Simulation summary

cubic Li4IBr3 in Pm-3m, No. 221
functional: DFT-r2SCAN
remark: doubtful: it includes the strain energy of another functional's geometry
energy of mixing ΔE_mix (reference states: LiBr and LiI, both in space group Fm-3m): 22.54 meV/atom

Li2IBr in P4/mmm
functional: vdW-DF
remark: doubtful: it includes the strain energy of another functional's geometry
energy of mixing ΔE_mix (reference states: LiBr and LiI, both in space group Fm-3m): 23.35 meV/atom